Computed values

clean (110) surface of tungsten, reaction C2H5S* + H2O → C2H6S + OH* at a full inhibitor layer of diethyl sulfide (bound by Et2S → C2H5S* + C2H5*; 2.7 per nm²), cell footprint 1.48 nm² | RPBE//r²SCAN+rVV10 (remark: r2SCAN+rVV10 missed its lab check on layers' densities and losses; the reference surface relaxed to a lower form) | activation barrier relative to the adsorbed state: 0.92 eV | apparent activation energy relative to the separated reactants: 1.09 eV | reaction energy from the separated reactants to the adsorbed products: 0.83 eV | ΔE, separated reactants → separated products: 1.06 eV | ΔE_rxn (separated reactants → separated products, surface annealed): 0.68 eV | energy cost of desorbing the volatile by-product: 0.22 eV
clean TiN (100) facet, reaction C2F3O2* → CF3* + CO2 at a full inhibitor layer of CF3COOH (bound by CF3COOH → C2O2F3* + ½ H2; 5.6 per nm²), cell footprint 1.78 nm² | transition-state theory on rev-vdW-DF2//r²SCAN+rVV10 (remark: r2SCAN+rVV10 missed its lab check on layers' densities and losses; a higher saddle may lie on the way; faster ways of decomposing weren't searched; the loss may only thin the layer; with estimated vibrations) | log10 of the site-normalised net rate (s⁻¹) at 150 °C, parallel reactions not considered: -21.6 | log10 of the site-normalised net rate (s⁻¹) at 250 °C, parallel reactions not considered: -15.0 | log10 of the site-normalised net rate (s⁻¹) at 350 °C, parallel reactions not considered: -10.4 | log10 of the site-normalised net rate (s⁻¹) at 450 °C, parallel reactions not considered: -7.2
OH-terminated amorphous HfO2 (6.7 OH nm⁻²), reaction C2H5* + H2O → C2H6O + H* at a full inhibitor layer of iodoethane (bound by EtI → C2H5* + I*; 1.7 per nm²), cell footprint 1.19 nm² | rev-vdW-DF2//r²SCAN+rVV10 (remark: r2SCAN+rVV10 missed its lab check on layers' densities and losses; one patch of a glass that a learned potential made) | activation barrier relative to the adsorbed state: 1.70 eV | apparent activation energy relative to the separated reactants: 1.03 eV | reaction energy from the separated reactants to the adsorbed products: -0.71 eV
bare Cu(111), reaction Cu(dmap)2 → C10H23CuN2O2* + H* (by C-H scission; Cu(dmap)2 = bis(1-dimethylamino-2-propoxo)copper), 1.48 nm² cell | r²SCAN+rVV10 (remark: this method missed its lab check on barriers; a lower, reacted state exists) | activation barrier relative to the adsorbed state: 1.06 eV
clean (0001) surface of ruthenium, reaction C7H18NSi* + H2O → SiMe3(NEt2) + OH* at a full inhibitor layer of (diethylamino)trimethylsilane (bound by SiMe3(NEt2) → SiC7H18N* + ½ H2; 1.9 per nm²), 1.57 nm² periodic slab, gas held at 10 Pa | transition-state theory on rev-vdW-DF2//r²SCAN+rVV10 (remark: r2SCAN+rVV10 missed its lab check on layers' densities and losses; includes a rearrangement of the surface) | Arrhenius activation energy for reaction from the adsorbed state (250 °C): 0.57 eV | common logarithm of the forward reaction rate coefficient (per second, from the adsorbed state) at 250 °C: 6.3
amorphous SiO2 with 4.1 OH per nm², reaction O-H* + Ru(tmm)(CO)3 → O-Ru(CO)3(tmm·H)* (Ru(tmm)(CO)3 = tricarbonyl(trimethylenemethane)ruthenium) at a full inhibitor layer of octylphosphonic acid (bound by OctPO3H2 + OH* → PC8H18O3* + H2O; 4.1 per nm²), less one molecule per cell,, 1.45 nm² cell | rev-vdW-DF2//r²SCAN+rVV10 (remark: not checked against measurements; an unconfirmed saddle; one patch of a glass that a learned potential made; the reference layer relaxed to a lower form; the slab has a lower form) | apparent activation energy relative to the separated reactants: 1.61 eV | activation barrier relative to the adsorbed state: 2.13 eV | shift of the transition-state energy by the inhibitor, inhibited less uninhibited surface, each at its best site: 1.38 eV
distorted cubic TaN(100), bare, reaction MoO2Cl2 → MoO2Cl* + Cl* at a full inhibitor layer of acetic acid (bound by AcOH → C2H3O2* + ½ H2; 5.2 per nm²), 1.54 nm² periodic slab, gas held at 10 Pa | transition-state theory on rev-vdW-DF2//r²SCAN+rVV10 (remark: not checked against measurements; no saddle was found; the adsorbed precursor is ionized, so this holds only at about one per cell; the ideal slab's distortion is peculiar to this cell; the product can fall back, so it assumes a further step that takes 1 s; the products lie above the transition state; with estimated vibrations) | log10 of the site-normalised net rate (s⁻¹) at 250 °C, parallel reactions not considered: -28.9 | log10 of the site-normalised net rate (s⁻¹) at 400 °C, parallel reactions not considered: -25.8 | log10 of the site-normalised net rate (s⁻¹) at 550 °C, parallel reactions not considered: -23.8
β-Si3N4(0001) with 6.0 OH and 6.0 NH per nm², carrying the product of Ru(chd)(CO)3 → Ru(chd)(CO)2* + CO, reaction Ru(chd)(CO)2* + H2 → Ru(chd)(CO)(H2)* + CO, 1.50 nm² cell | HSE06-D3(BJ)//r²SCAN+rVV10 (remark: not checked against measurements; the reference surface relaxed to a lower form; the slab has a lower form) | activation barrier relative to the adsorbed state: 1.50 eV | apparent activation energy relative to the separated reactants: 1.41 eV | maximum activation energy from any minimum along the reaction path: 1.75 eV | reaction energy from the separated reactants to the adsorbed products: 1.12 eV | ΔE, separated reactants → separated products: 1.19 eV | energy cost of desorbing the volatile by-product: 0.07 eV